Computed values

Calculations on SnGeO3 [P21/m] with rev-vdW-DF2 (remark: doubtful: it relaxed to a cell whose proportions differ from the given one's by over 8%) yield a mean electron mass of 0.44 electron masses.
Calculations on Co5Cu3 intermetallic [No. 166] with MVS yield a net moment of 1.2 μB per atom.